Simulation summary

Calculations on an O atom (in a molecule with no bond to the surface; bonded to H and O; accepting an H bond from O) of intact adsorbed H2O2 on α-cristobalite SiO$_2$(101) slab with single (Q3) silanols at a coverage of 4.9 nm⁻² (coverage 0.61 per nm²) with HSE06 ΔSCF on r2SCAN+rVV10 geometries (remark: its lab check passed, but had no case like this; less sure, as electrons probably drifted into a level that the hole pulls down) yield an O 1s binding energy (referenced to the vacuum level of the adsorbate-free surface, calibrated to one measured line) of 540.99 eV and a XPS chemical shift of O 1s from the substrate component of 3.04 eV.